Calculated properties

Zr3IrZn2 in P-3m1 | r2SCAN | volume-normalised absorption cross-section of a small spherical particle in water over 400–700 nm: 17 μm²/μm³ | volume-normalised absorption cross-section of a small spherical particle in water over 700–1350 nm: 4.6 μm²/μm³
AgAu6Al2 in Amm2 | r2SCAN | colour parameter L*: 88 | a*: -1 | yellowness (b*): 5 | CIE 1976 a,b chroma: 5
Rb$_3$Ce$_2$AcTe$_6$ in C2/m, no. 12 | r2SCAN+rVV10 | Rb 4p PDOS per atom integrated over occupied states: 6.0 | centroid of the occupied Rb 4p PDOS (E$_{VBM}$ = 0): -11.47 eV | Ce 5d PDOS per atom integrated over occupied states: 1.7 | Ce 4f PDOS per atom integrated over occupied states: 1.2 | centroid of the occupied Ce 4f PDOS (E$_{VBM}$ = 0): -0.14 eV | Ac 6d PDOS per atom integrated over occupied states: 1.8
LaNiPtGa$_2$ in P4/nmm, no. 129 | r2SCAN | partial DOS of La 5d states at E$_F$ per eV and La atom: 0.73 | partial DOS of La 4f states at E$_F$ per eV and La atom: 0.083 | partial DOS of Ni 3d states at E$_F$ per eV and Ni atom: 0.58 | partial DOS of Pt 5d states at E$_F$ per eV and Pt atom: 0.21 | partial DOS of Ga 4s states at E$_F$ per eV and Ga atom: 0.052 | partial DOS of Ga 4p states at E$_F$ per eV and Ga atom: 0.51
PtAu2Zn3 in P4/mmm | r2SCAN | free-carrier plasma energy without interband screening: 7.72 eV | lowest of the three principal unscreened plasma energies: 7.32 eV | −Re(ε)/Im(ε) at a wavelength of 633 nm: 2.1 | solar absorptance at zero transmittance: 22 % | visible transmittance T$_{vis}$ at a film thickness of 10 nm: 40 % | width of the hyperbolic region: 0.00 eV
Li2ScNpTe4 in P2/m | r2SCAN+rVV10 shifted to the HSE06 gap | refractive index n$_b$ at 589 nm: 2.51 | refractive index at 589 nm normal to the bc plane: 2.86 | index of refraction along c at a wavelength of 589 nm: 3.00
C$_{11}$H$_{19}$Cl$_2$NO$_3$RuS$_2$ in P$\bar{1}$, no. 2 | r2SCAN+rVV10 | energy above the convex hull: 217 meV atom⁻¹ | cohesive energy of the solid: 4.36 eV per atom | density: 1.82 g/cc
Rb$_2$YAcS$_4$ in P2/m, no. 10 | r2SCAN+rVV10 | Rb 4p PDOS per atom integrated over occupied states: 6.0 | centroid of the occupied Rb 4p PDOS (E$_{VBM}$ = 0): -9.95 eV | Y 4d PDOS per atom integrated over occupied states: 1.6 | Ac 6d PDOS per atom integrated over occupied states: 1.8 | Ac 5f PDOS per atom integrated over occupied states: 0.5 | centroid of the occupied Ac 5f PDOS (E$_{VBM}$ = 0): -2.11 eV
Sc$_4$CSe$_2$ in Cmmm, no. 65 | r2SCAN | C11: 92.5 GPa | C12: 41.9 GPa | C13: 47.1 GPa | C22: 150 GPa | C23: 21.9 GPa | C33: 167 GPa
SrRh$_2$GaGe in P4/nmm, no. 129 | r2SCAN | modulus of elasticity in shear: 44.1 GPa | tensile modulus: 117 GPa | Poisson's ratio (μ): 0.33 | density: 7.74 g/cc | bulk modulus (K): 115 GPa | universal anisotropy: 0.17
Sc$_2$Mo$_4$Al$_3$C$_3$ in Cmcm, no. 63 | r2SCAN | colour parameter L*: 76 | a*: 1 | yellowness (b*): 6 | CIE 1976 a,b chroma: 6
CsRbCeF$_6$ in P$\bar{3}$1c, no. 163 | r2SCAN | Ce 4f PDOS per atom integrated over occupied states: 0.8 | centroid of the occupied Ce 4f PDOS (E$_{VBM}$ = 0): -0.64 eV | F 2p PDOS per atom integrated over occupied states: 5.5 | centroid of the occupied F 2p PDOS (E$_{VBM}$ = 0): -0.79 eV
Rb$_3$PrTm$_2$Te$_6$ in C2/m, no. 12 | r2SCAN+rVV10 | m$_e$*[010]: 0.43 m₀ | electron effective mass along a: 0.43 m₀ | electron effective mass perpendicular to the ab plane: 0.73 m₀
La$_3$Ag$_3$Ga in C2/m, no. 12 | r2SCAN | saturation magnetization: 0.027 T | spin polarisation P(E$_F$): 0.0 %
Pd3CeCs2F12 in R-3m | r2SCAN | principal EFG component V$_{zz}$ at the Cs site: -1.97 ×10²¹ V/m² | EFG asymmetry (Cs): 0.00 | magnitude of e²qQ/h at the Cs site: 0.163 MHz | highest zero-field quadrupole resonance frequency of the Cs nuclei: 0.035 MHz | principal EFG component V$_{zz}$ at the Ce site: 9.45 ×10²¹ V/m² | EFG asymmetry (Ce): 0.00
Ga$_3$AsS$_3$ in Cm, no. 8 | r2SCAN | Ga 4s PDOS per atom integrated over occupied states: 1.0 | centroid of the occupied Ga 4s PDOS (E$_{VBM}$ = 0): -7.80 eV | Ga 4p PDOS per atom integrated over occupied states: 1.7 | As 4s PDOS per atom integrated over occupied states: 1.4 | centroid of the occupied As 4s PDOS (E$_{VBM}$ = 0): -11.13 eV | As 4p PDOS per atom integrated over occupied states: 3.7